First-principles data

HSE06 + SOC predicts that conduction electrons in CuInTeS [I2<sub>1</sub>2<sub>1</sub>2<sub>1</sub>] has a maximum power factor per unit relaxation time (PF/τ) at 300 K of 1.2 ×10¹⁰ W/(m K² s), a maximum power factor per unit relaxation time (PF/τ) at 600 K of 4.0 ×10¹⁰ W/(m K² s) and a maximum power factor per unit relaxation time (PF/τ) at 900 K of 11 ×10¹⁰ W/(m K² s). HSE06 + SOC predicts that hole carriers in SrYScTe<sub>4</sub> [P2/m] has a maximum power factor per unit relaxation time (PF/τ) at 300 K of 2.8 ×10¹⁰ W/(m K² s), a maximum power factor per unit relaxation time (PF/τ) at 600 K of 9.3 ×10¹⁰ W/(m K² s) and a maximum power factor per unit relaxation time (PF/τ) at 900 K of 17 ×10¹⁰ W/(m K² s). HSE06 + SOC gives holes in BaIrIn4 [Pmma] a maximum power factor per unit relaxation time (PF/τ) at 300 K of 1.0 ×10¹⁰ W/(m K² s), a maximum power factor per unit relaxation time (PF/τ) at 600 K of 2.3 ×10¹⁰ W/(m K² s) and a maximum power factor per unit relaxation time (PF/τ) at 900 K of 3.8 ×10¹⁰ W/(m K² s). HSE06 + SOC gives conduction electrons in spinel MgSc<sub>2</sub>Se<sub>4</sub> [Fd-3m] a largest ratio of power factor to scattering time at 300 K with a thermopower of at least 100 μV/K in magnitude of 2.6 ×10¹⁰ W/(m K² s) and a largest ratio of power factor to scattering time at 600 K with a thermopower of at least 100 μV/K in magnitude of 12 ×10¹⁰ W/(m K² s). HSE06 + SOC predicts that hole carriers in CuSnIrS<sub>4</sub> [Imma] has a maximum power factor per unit relaxation time (PF/τ) at 300 K of 12 ×10¹⁰ W/(m K² s), a maximum power factor per unit relaxation time (PF/τ) at 600 K of 26 ×10¹⁰ W/(m K² s) and a maximum power factor per unit relaxation time (PF/τ) at 900 K of 32 ×10¹⁰ W/(m K² s). r2SCAN + SOC predicts that conduction electrons in Cs<sub>2</sub>SiSe<sub>4</sub> [C2/m] has a maximum power factor per unit relaxation time (PF/τ) at 300 K of 5.4 ×10¹⁰ W/(m K² s), a maximum power factor per unit relaxation time (PF/τ) at 600 K of 6.2 ×10¹⁰ W/(m K² s) and a maximum power factor per unit relaxation time (PF/τ) at 900 K of 5.4 ×10¹⁰ W/(m K² s). HSE06 + SOC gives hole carriers in AgZnAsS<sub>3</sub> [Cc] a maximum power factor per unit relaxation time (PF/τ) at 300 K of 12 ×10¹⁰ W/(m K² s), a maximum power factor per unit relaxation time (PF/τ) at 600 K of 25 ×10¹⁰ W/(m K² s) and a maximum power factor per unit relaxation time (PF/τ) at 900 K of 30 ×10¹⁰ W/(m K² s). HSE06 + SOC predicts that hole carriers in chalcopyrite BeSiN<sub>2</sub> [I-42d] has a maximum power factor per unit relaxation time (PF/τ) at 300 K of 43 ×10¹⁰ W/(m K² s), a maximum power factor per unit relaxation time (PF/τ) at 600 K of 96 ×10¹⁰ W/(m K² s) and a maximum power factor per unit relaxation time (PF/τ) at 900 K of 140 ×10¹⁰ W/(m K² s). HSE06 + SOC gives holes in Li3(TeO3)(OH) [P21/m] a maximum power factor per unit relaxation time (PF/τ) at 300 K of 8.2 ×10¹⁰ W/(m K² s), a maximum power factor per unit relaxation time (PF/τ) at 600 K of 19 ×10¹⁰ W/(m K² s) and a maximum power factor per unit relaxation time (PF/τ) at 900 K of 26 ×10¹⁰ W/(m K² s). HSE06 + SOC gives hole carriers in Ba<sub>3</sub>WO<sub>6</sub> [Fm-3m] a maximum power factor per unit relaxation time (PF/τ) at 300 K of 47 ×10¹⁰ W/(m K² s), a maximum power factor per unit relaxation time (PF/τ) at 600 K of 64 ×10¹⁰ W/(m K² s) and a maximum power factor per unit relaxation time (PF/τ) at 900 K of 69 ×10¹⁰ W/(m K² s). r2SCAN + SOC gives hole carriers in benitoite-type KCaP<sub>3</sub>O<sub>9</sub> a maximum power factor per unit relaxation time (PF/τ) at 300 K of 11 ×10¹⁰ W/(m K² s), a maximum power factor per unit relaxation time (PF/τ) at 600 K of 14 ×10¹⁰ W/(m K² s) and a maximum power factor per unit relaxation time (PF/τ) at 900 K of 14 ×10¹⁰ W/(m K² s). r2SCAN + SOC predicts that hole carriers in BaCaZnP<sub>2</sub> [Cmc2<sub>1</sub>] (remark: The undoped crystal's own electrons and holes change the coefficient by 10 μV/K or more up to 10¹⁸ per cm³ at 900 K, and the second set's often at heavier doping and lower temperature too. Those values hang on the gap, and on giving electrons and holes the same relaxation time. r2SCAN usually makes a gap too narrow. HSE06 gives these bands a gap of 1.18 eV) has a maximum power factor per unit relaxation time (PF/τ) at 300 K of 10 ×10¹⁰ W/(m K² s), a maximum power factor per unit relaxation time (PF/τ) at 600 K of 24 ×10¹⁰ W/(m K² s) and a maximum power factor per unit relaxation time (PF/τ) at 900 K of 38 ×10¹⁰ W/(m K² s).